Computed values

With r²SCAN+rVV10, we obtain for C14H11ClN2OS (P-1) a ΔHf of -0.09 eV per atom.